compound	system	method	remark	result
Si(100)-2×1:H, with a single H on every dimer atom	reaction Si-H* + AcOH → Si-OAc* + H2 (AcOH = acetic acid), 1.18 nm² cell	r²SCAN+rVV10	-	H-H separation at the saddle point (bond formed in the reaction) 1.04 Å; O–Si separation at the saddle point for the bond that forms 1.85 Å; d_TS(Si–H) of the bond cleaved in the reaction 1.71 Å; d_TS(O–H) of the bond cleaved in the reaction 1.18 Å; lower bound on ν_imag of the transition state 763 1/cm; zero-point vibrational energy (ZPVE) correction to the transition-state energy vs separated reactants -0.10 eV
otherwise clean Si(001)-2×1, with its top two layers of Ge	reaction H* + H* → H2(g) (recombinative desorption) at the two atoms of one dimer (Ge-H and Ge-H), 2.36 nm² cell	r²SCAN+rVV10	other bonds change too; the surface rearranged as it relaxed	R(H-H) in the transition-state geometry, new bond 1.11 Å; R(Ge-H) in the transition-state geometry, shorter of the two bonds broken 1.69 Å; TS bond length of the longer of the two Ge–H bonds that are cleaved 2.02 Å; lower bound on the magnitude of the imaginary frequency at the transition state 1184 1/cm
methylated amorphous SiO₂ with 2.8 Si-CH₃/nm² and 1.4 OH/nm² (model of SiOCH)	reaction O-H* + Si2H6 → O-SiH2(SiH3)* + H2, 1.45 nm² cell	r²SCAN+rVV10	one patch of a glass that a learned potential made; the slab may have a lower form	H-H separation at the saddle point (bond formed in the reaction) 1.19 Å; Si–O separation at the saddle point for the bond that forms 1.88 Å; d_TS(O–H) of the bond cleaved in the reaction 1.10 Å; d_TS(Si–H) of the bond cleaved in the reaction 1.72 Å; lower bound on ν_imag of the transition state 1088 1/cm; zero-point vibrational energy (ZPVE) correction to the transition-state energy vs separated reactants -0.06 eV
otherwise clean Ge(001)-2×1	reaction GeH2* → Ge* + H2(g) (elimination from an adsorbed fragment; the group's H leaves with one of its own H atoms) bridging neighbouring atoms of two dimers in one row (Ge and Ge), 2.56 nm² cell	r²SCAN+rVV10	other bonds change too; the surface rearranged as it relaxed	R(H-H) in the transition-state geometry, new bond 1.05 Å; R(Ge-H) in the transition-state geometry, shorter of the two bonds broken 1.71 Å; TS bond length of the longer of the two Ge–H bonds that are cleaved 1.81 Å; lower bound on the magnitude of the imaginary frequency at the transition state 881 1/cm